Calculated properties

pristine W(110), ordered monolayer of the carboxylic acid C13H10O2 (R-COOH → RCOO* + ½ H2, R = biphenyl-4-yl), 2-molecule cell, 4.04 molecules/nm² by rev-vdW-DF2 (remark: this kind of calculation missed its lab check) => monolayer thickness (from the uncoated surface's top atom to the molecules', not counting H) 11.0 Å
alpha-Al2O3 [R-3c], interstitial W, in its lowest form at each charge by r²SCAN (remark: the supercell may bias an open shell's anisotropy; not checked against measurements) => lowest principal value of the elastic dipole (positive if it expands the crystal) (charge +2, Fermi level at the valence band top) 28.1 eV, middle principal value of the elastic dipole (positive if it expands the crystal) (charge +2, Fermi level at the valence band top) 28.1 eV, highest principal value of the elastic dipole (positive if it expands the crystal) (charge +2, Fermi level at the valence band top) 46.9 eV
a-InGaZnO4 obtained at a quenching rate of 270 K ps⁻¹, O atom (bonded to 1 In, 1 Ga and 2 Zn; 3.98 Å from the defect) at interstitial H (charge -1; as H on metal; nearest metals Zn at 1.6 Å, In at 2.1 Å, Ga at 2.3 Å, Ga at 2.9 Å and Ga at 3.0 Å) by LAK on r2SCAN geometries (remark: such values missed their lab check; a learned potential made the glass; usually not the lowest form at this charge) => quadrupole coupling C_Q of ¹⁷O 1.74 MHz
reaction Mo(N(CH3)2)4* → Mo(N(CH3)2)3* + N(CH3)2* on Mo(110) precovered with 11.4 O per nm², in-plane cell area 1.75 nm² by rev-vdW-DF2 (remark: this method missed its lab check on clean surfaces' barriers; includes a transfer of charge that depends on the cell, and is probably overstated; an adsorbed state may be short-lived; it may split as it lands; the layer has a lower arrangement that the search missed; the saddle has no imaginary mode on a rigid slab; the layer rearranges into a higher form than its reference, and a lower one may exist; getting through the layer probably has a higher barrier) => activation barrier from the adsorbed reactant 0.27 eV
diamond cubic Si [Fd-3m], Ag on Si's site next to interstitial H, charge +1, spin 1/2, about C1 symmetry, nucleus: Si with 4 Si at 2.33 to 2.36 Å, 6.14 Å from the atom with the most spin by DD-PBE0 on HSE06 geometries => net spin on the atom (in its Voronoi cell) 0.032 electrons
pristine Rh(111), surface Rh atom (bonded to H and 9 Rh; level with the adsorbate-free surface's top heavy atom; one of 6 alike) beside reacted AsH3 (split into As (on Rh) and 3 × H (on Rh)), areal coverage of 1.01 per square nanometer by RPBE ΔSCF on r2SCAN+rVV10 geometries (remark: its lab check passed, but had no case like this; other products may be lower) => core-level Rh 3d5/2 binding energy (from the Fermi level, calibrated to one measured line) 306.83 eV, core-level Rh 3d5/2 binding-energy shift (relative to the substrate's own line) -0.39 eV
gaseous ZrI4⁻, doublet, anion of: zirconium tetraiodide by ωB97X-D3(BJ) => zero-point energy 0.065 eV, lowest harmonic wavenumber 23 cm-1, highest harmonic wavenumber 246 cm-1
α-quartz silicon dioxide, substitutional carbon impurity at the silicon site neighboring a substitutional hafnium impurity at the silicon site, charge 0, C1 symmetry, local vibrational mode: the 5th highest of 5, mostly of atoms other than the defect's C, in a phonon gap by r²SCAN (remark: its lab check passed, but had no case like this; the structure may be metastable in r2SCAN; may lie within the host's longitudinal optical band) => isotope shift of the harmonic wavenumber (¹³C in place of ¹²C at the defect's C) -1.2 cm-1